Simulation summary

| Compound | Symmetry | System | Method | Remark | Result | measured |
|---|---|---|---|---|---|---|
| double perovskite Ba2CaO6Re | I4/m, No. 87 | - | HSE | - | density of electronic states g(E) within roughly 0.2 eV on either side of the Fermi level 0.419 states/eV per atom | - |
| Hf3Se10V2 | P-1, No. 2 | - | r2SCAN+rVV10 | - | density of electronic states g(E) within roughly 0.4 eV on either side of the Fermi level 0.400 states/eV per atom; spin polarization near EF 64.22 %; maximum local spin moment 1.535 Bohr magnetons | - |
| Ga2GdPd2Si | Cmmm, No. 65 | - | PBEsol+SOC | - | net magnetic moment μ 1.16 Bohr magnetons per atom | - |
| scandium sesquisulfide | R-3c, No. 167 | (10-10) facet, 3.7 Å thick layer | EV93 | - | calculated energy gap 2.62 eV | bulk Sc2S3 (Fddd): band gap = 2.78 eV |
| LiH2N | C2/c | sheet, 2 layers | rVV10 | - | cleavage energy Ecl 0.24 J/m2 | - |
| Ir2CoAl | - | (11-20) film, about 8 Å thick | BEEF-vdW | - | work function φ 4.80 eV | - |
| CoGdSi3 | I4mm, No. 107 | (100) facet, 4.0 Å thick layer | HSE | - | density of electronic states g(E) within roughly 0.2 eV on either side of the Fermi level 0.269 states/eV per atom; spin polarization near EF -23.73 %; maximum local spin moment 7.104 Bohr magnetons | - |
| hexagonal GaO3Y | P63cm, No. 185 | zinc at the gallium position (Zn_Ga), 1/6 substitution | PBEsol+U | - | M_tot per cell 1.002 Bohr magnetons; maximum local spin moment 0.137 Bohr magnetons | - |
| AsCs2F6Rb | Fm-3m, No. 225 | - | HSE | - | calculated max. energy gap near EF 5.752 eV; calculated occupied-unoccupied gap 5.752 eV | - |
| V2IrC | P63/mmc | neutral O interstitial, 32-atom cell, from the pure elements | r²SCAN | doubtful | formation energy E_f 0.63 eV | - |
| Co3V | - | (0001)-oriented slab, around 14 angstroms thick, outermost cobalt swapped out for ruthenium | GGA-PBEsol | - | work function φ 5.33 eV | - |
| CuGaHf4 | P4/mcc, No. 124 | neutral hafnium monovacancy (V_Hf), 24 atoms per supercell | GGA-PBEsol | - | density of electronic states g(E) within roughly 0.4 eV on either side of the Fermi level 1.017 states/eV per atom | - |
| BLiO3Zn | P-1, No. 2 | germanium at the boron position (Ge_B) (site 2 of 2), 1/8 substitution | optB88-vdW | doubtful: it includes the strain energy of another functional's geometry | substitutional energy 4.75 eV | - |
| CrRh2Te4 | C2/m | (001) surface, 17.8 Å film | HSE | - | net magnetic moment μ 0.51 Bohr magnetons per atom | - |
| Ge5SSe5Sn | Pm, No. 6 | tellurium at the selenium position (Te_Se) (site 5 of 5), 1/10 substitution | r²SCAN | - | a 6.854 angstrom; b 3.959 angstrom; c-axis length 10.80 angstrom; ⟨dNN⟩ (dopant site, 3-fold coordination) 2.794 angstrom; ΔV/V (per-atom volumes) 1.738 % | - |
| C4Ge3Si | Cm, No. 8 | - | HSE | - | calculated max. energy gap near EF 0.686 eV; calculated occupied-unoccupied gap 0.686 eV | - |